DFT results

Formula & Space group & Theory & Result \\
\hline
F$_{6}$TaTl & Ia-3, no. 206 & r2SCAN & elongation of the equilibrium shape 1; flatness of the equilibrium shape 1; mean surface energy of the equilibrium shape 0.10 J/m²; formation energy of a 5 nm particle -3.186 eV per atom; sphericity of the equilibrium shape 0.90 \\
Ca$_{2}$F$_{6}$Pb & P-3m1, no. 164 & r2SCAN+rVV10 & elongation of the equilibrium shape 1.1; flatness of the equilibrium shape 1; share of the equilibrium shape on its main form of face 70 %; mean surface energy of the equilibrium shape 0.47 J/m²; formation energy of a 5 nm particle -3.640 eV per atom; sphericity of the equilibrium shape 0.86 \\
FeN$_{2}$Sr & P-1, no. 2 & r2SCAN+rVV10 & elongation of the equilibrium shape 1.1; flatness of the equilibrium shape 1.08; share of the equilibrium shape on its main form of face 21 %; mean surface energy of the equilibrium shape 1.05 J/m²; formation energy of a 5 nm particle -0.500 eV per atom; sphericity of the equilibrium shape 0.93 \\
NaHf8Cu4Si8As4Te2Se2Cl & I4/mmm & r2SCAN+rVV10 & elongation of the equilibrium shape 1; flatness of the equilibrium shape 6.4; share of the equilibrium shape on its main form of face 77 %; mean surface energy of the equilibrium shape 0.54 J/m²; formation energy of a 5 nm particle -0.702 eV per atom \\
Hf$_{7}$O$_{16}$Te & Pc, no. 7 & r2SCAN & elongation of the equilibrium shape 1.06; share of the equilibrium shape on its main form of face 72 % \\
Bi$_{5}$Ir$_{2}$O$_{12}$ & C2/m, no. 12 & r2SCAN & elongation of the equilibrium shape 1.12; flatness of the equilibrium shape 1.82; share of the equilibrium shape on its main form of face 39 %; mean surface energy of the equilibrium shape 0.45 J/m²; formation energy of a 5 nm particle -1.065 eV per atom; sphericity of the equilibrium shape 0.85 \\
IrO$_{6}$Sr$_{4}$ & R-3c, no. 167 & r2SCAN & elongation of the equilibrium shape 1.5; flatness of the equilibrium shape 1; share of the equilibrium shape on its main form of face 50 %; mean surface energy of the equilibrium shape 1.05 J/m²; formation energy of a 5 nm particle -2.376 eV per atom; sphericity of the equilibrium shape 0.93 \\
N$_{30}$Ti$_{29}$ & P4/m, no. 83 & r2SCAN & elongation of the equilibrium shape 1; flatness of the equilibrium shape 1.08; share of the equilibrium shape on its main form of face 58 %; mean surface energy of the equilibrium shape 1.48 J/m²; formation energy of a 5 nm particle -1.797 eV per atom; sphericity of the equilibrium shape 0.81 \\
TeZr$_{3}$ & I-4, no. 82 & r2SCAN & elongation of the equilibrium shape 1; flatness of the equilibrium shape 1.14; share of the equilibrium shape on its main form of face 26 %; mean surface energy of the equilibrium shape 1.35 J/m²; formation energy of a 5 nm particle -0.337 eV per atom; sphericity of the equilibrium shape 0.96 \\
beta-molybdenum monoboride & Cmcm, no. 63 & r2SCAN & elongation of the equilibrium shape 1.01; flatness of the equilibrium shape 1.05; share of the equilibrium shape on its main form of face 58 %; mean surface energy of the equilibrium shape 2.73 J/m²; formation energy of a 5 nm particle -0.287 eV per atom; sphericity of the equilibrium shape 0.91 \\
CO$_{2}$Zr$_{6}$ & P-31m, no. 162 & r2SCAN & elongation of the equilibrium shape 1.01; flatness of the equilibrium shape 1; share of the equilibrium shape on its main form of face 29 %; mean surface energy of the equilibrium shape 1.70 J/m²; formation energy of a 5 nm particle -1.299 eV per atom; sphericity of the equilibrium shape 0.95 \\
Cr$_{20}$KS$_{32}$ & Cm, no. 8 & r2SCAN & elongation of the equilibrium shape 1.51; flatness of the equilibrium shape 5.91; share of the equilibrium shape on its main form of face 77 %; formation energy of a 5 nm particle -0.933 eV per atom \\